Computed values

ordered Na0.5Li0.5SnBr3 [R3] was studied in MS0, where its orientationally averaged effective hole mass (harmonic average) equals 0.785 m_e.
PbFCl-type LaSeF [P4/nmm] was studied in GGA-PBEsol, where its orientationally averaged effective hole mass (harmonic average) equals 0.455 m_e, its Voigt–Reuss–Hill shear modulus equals 42.46 GPa, its E_VRH equals 110.2 GPa, its elastic stiffness c11 equals 145.8 GPa and its elastic stiffness c12 equals 65.44 GPa.
Within r²SCAN, AlIn2PAs2 [P3m1] is found to have an orientationally averaged effective hole mass (harmonic average) of 0.171 m_e.
Cd2Mg2CsP3 [R-3m] was studied in GGA-PBEsol, where its orientationally averaged effective hole mass (harmonic average) equals 0.155 m_e, its Voigt–Reuss–Hill shear modulus equals 27.98 GPa, its E_VRH equals 69.29 GPa, its elastic stiffness c11 equals 96.64 GPa and its elastic stiffness c12 equals 36.16 GPa.
Within r²SCAN, GaInZnTe2S2 [P1] is found to have an orientationally averaged effective hole mass (harmonic average) of 0.314 m_e, a frequency of the highest optical mode at Γ in the computed cell of 320.9 cm-1 and a ΔE_mix vs. I-4 ZnInGaTe4 and I-4 ZnInGaS4 of 25.34 meV atom⁻¹.
Within vdW-DF2, AgLaOSe [P4/nmm] is found to have an orientationally averaged effective hole mass (harmonic average) of 0.519 m_e, a Voigt–Reuss–Hill shear modulus of 27.74 GPa, an E_VRH of 72.09 GPa, an elastic stiffness c11 of 117.9 GPa and an elastic stiffness c12 of 43.12 GPa.
Within r2SCAN+D3(BJ)-ATM, VSr3AsO8 [R3m] (remark: doubtful) is found to have an orientationally averaged effective hole mass (harmonic average) of 2.293 m_e.
Within GGA-PBEsol, BeZn3S4 [Amm2] is found to have an orientationally averaged effective hole mass (harmonic average) of 0.439 m_e, a Voigt–Reuss–Hill shear modulus of 39.36 GPa, an E_VRH of 101.8 GPa, a Poisson's ratio (Voigt–Reuss–Hill average) of 0.294 and a longitudinal wave velocity of the polycrystalline aggregate of 5.904 km s⁻¹.
Ga3PtPd2Zr3Li3 [Imm2] was studied in r²SCAN (remark: doubtful), where its orientationally averaged effective hole mass (harmonic average) equals 0.789 m_e.
ZnHgCdS3 [Cm] was studied in r²SCAN, where its orientationally averaged effective hole mass (harmonic average) equals 0.305 m_e.
TlCaO6I [P312] was studied in LDA (remark: doubtful), where its orientationally averaged effective hole mass (harmonic average) equals 5.150 m_e.
Within WC, MgLi2Cl4 [Cmmm] is found to have an orientationally averaged effective hole mass (harmonic average) of 1.394 m_e, a Voigt–Reuss–Hill shear modulus of 17.59 GPa, an E_VRH of 42.61 GPa, a frequency of the highest optical mode at Γ in the computed cell of 404.0 cm-1, a Poisson's ratio (Voigt–Reuss–Hill average) of 0.211 and a longitudinal wave velocity of the polycrystalline aggregate of 4.672 km s⁻¹.
Within r²SCAN, TiCdTeO6 [P312] (remark: doubtful) is found to have an orientationally averaged effective hole mass (harmonic average) of 1.801 m_e.
ordered In2Se2.5S0.5 [Pm] was studied in GGA-PBEsol (remark: doubtful), where its orientationally averaged effective hole mass (harmonic average) equals 0.683 m_e.
Cu2SnBr6 [R-3] was studied in r2SCAN+D3(BJ)-ATM (remark: doubtful), where its orientationally averaged effective hole mass (harmonic average) equals 2.875 m_e.
Within LAK, ordered ZnGe0.5Si0.5N2 [I-42m] is found to have an orientationally averaged effective hole mass (harmonic average) of 1.303 m_e.
Within r²SCAN, HgZn4TeS4 [P1] is found to have an orientationally averaged effective hole mass (harmonic average) of 0.336 m_e, a Voigt–Reuss–Hill shear modulus of 28.51 GPa, an E_VRH of 74.90 GPa, a frequency of the highest optical mode at Γ in the computed cell of 315.4 cm-1, a ΔE_mix vs. I-4 HgZn4S5 and I-4 HgZn4Te5 of 24.61 meV atom⁻¹ and a Poisson's ratio (Voigt–Reuss–Hill average) of 0.314.
Within r²SCAN, Ag3VTe4 [P-43m] is found to have an orientationally averaged effective hole mass (harmonic average) of 0.463 m_e, a Voigt–Reuss–Hill shear modulus of 8.43 GPa, an E_VRH of 22.22 GPa, an elastic stiffness c11 of 35.65 GPa, an elastic stiffness c12 of 12.56 GPa and an elastic stiffness c44 of 6.82 GPa.
Within r²SCAN, Sn2PtS3Se3 [Cm] is found to have an orientationally averaged effective hole mass (harmonic average) of 0.659 m_e.
ZnSe2C2O6F6 [R-3] was studied in r2SCAN+D3(BJ), where its orientationally averaged effective hole mass (harmonic average) equals 2.641 m_e and its frequency of the highest optical mode at Γ in the computed cell equals 1180 cm-1.
ordered In0.5Ga0.375Al0.125As [P-4m2] was studied in r²SCAN, where its orientationally averaged effective hole mass (harmonic average) equals 0.089 m_e.
Within r²SCAN, ordered Cd0.6Zn0.4Te [I-4m2] is found to have an orientationally averaged effective hole mass (harmonic average) of 0.220 m_e.
Within r²SCAN, ordered Sc0.5Al0.5YN2 [I-4] is found to have an orientationally averaged effective hole mass (harmonic average) of 1.362 m_e.
MgAgNaSiTe4 [I-4] was studied in GGA-PBEsol (remark: doubtful), where its orientationally averaged effective hole mass (harmonic average) equals 0.633 m_e.